- a free-standing (001) film of 6 cation layers cut from antipolar orthorhombic (Pbca) ZrO2, indexed on a 10.1 × 5.3 × 5.1 Å cell, with 2 HF taken up on each face per 53 Å² cell: LDA on r2SCAN+rVV10 geometries (remark: not checked against measurements; sensitive to the arrangement of H) size of the vacuum-level shift from one face to the other 0.00 eV
- unsupported (0001)-oriented slab of 4 cation layers from the P-3m1 hexagonal polymorph of La$_2$O$_3$, indexed on a 3.9 × 3.9 × 6.1 Å cell, 2×2 cell, with 3 HCl taken up on each face per 53 Å² cell: r2SCAN+rVV10 (remark: not checked against measurements; the film left that phase as it relaxed, and what it became depends on the search; the phase may yet survive in DFT; sensitive to the arrangement of H) size of the vacuum-level shift from one face to the other 0.10 eV
- freestanding (010)-oriented brookite (Pbca) TiO$_2$ film 6 cation layers thick, indexed on a 9.2 × 5.4 × 5.1 Å cell, with 2 H2O taken up on each face per 47 Å² cell: PBEsol on r2SCAN+rVV10 geometries (remark: not checked against measurements; sensitive to the arrangement of H) size of the vacuum-level shift from one face to the other 0.00 eV